Computed values

Q: What does PBE give for monoclinic Zr3Ge3N8 (space group #5)?
A: The length of lattice vector a is 9.740 Å, the unit cell dimension b is 7.587 Å, the c-axis length is 6.831 Å, the density is 5.492 g/cm3, the mean NN distance is 1.910 Å and the β (conventional cell) is 133.7 °.

Task: estimate the MACE-MPA-0 (machine-learned potential) result for monoclinic Bi2Sb2Se3Te3 (space group #12).
Answer: atomic volume 32.8 Å³ per atom

Q: What does PET-OMAD-S (machine-learned potential) give for rhombohedral CdIn4As4S (space group #160)?
A: The ΔEf is -0.27 eV atom⁻¹.

Q: What does PW91 give for the (100) surface of BiAlO3 (space group C2/m) (11.8 Å film)?
A: The VBM depth below vacuum is 5.96 eV.

Q: What does PBEsol give for orthorhombic Ag2CuSn (space group #31)?
A: The length of lattice vector a is 4.605 Å, the unit cell dimension b is 4.978 Å, the c-axis length is 5.857 Å, the density is 9.845 g/cm3, the mean NN distance is 2.807 Å and the smallest interatomic separation is 2.800 Å.

Q: What does revPBE give for tetragonal SrSnP (100) (space group #129) (4.3 Å slab)?
A: The density of states within about 0.2 eV of the Fermi energy is 0.338 states/eV per atom.

Measurements on ZrC (Fm-3m) find a work function of 3.9 eV.
Task: estimate the r2SCAN result for rock-salt ZrC (001) (space group #225) (7.1 Å slab).
Answer: work function φ 3.78 eV

Q: What does PBE give for hexagonal FeBC (10-10) (space group #186) (9.4 Å slab)?
A: The γ_surf is 1.91 J/m2.

Q: What does PBE give for triclinic YInGeSiO7 (space group #1)?
A: The density is 4.705 g/cm3, the mean NN distance is 1.788 Å, the length of lattice vector a is 4.865 Å, the unit cell dimension b is 5.619 Å, the c-axis length is 5.688 Å and the average distance d_avg from Y to the 6 nearest atoms is 2.291 Å.

Task: estimate the BLYP result for monoclinic AlPb (100) (space group #12) (10.6 Å slab) (remark: doubtful: it includes the strain energy of another functional's geometry).
Answer: γ_surf 0.10 J/m2

Experiment gives the (110) surface of GaP (F-43m) a surface energy of 1.9 J/m² (zinc-blende, (110) face).
Q: What does PBEsol give for the (110) surface of zinc-blende GaP (space group F-43m) (11.7 Å film)?
A: The γ_surf is 0.87 J/m2.

Q: What does PW91 give for Mg2SnGeO4 (space group Pm) (remark: doubtful: it includes the strain energy of another functional's geometry)?
A: The ΔEf is -1.80 eV atom⁻¹.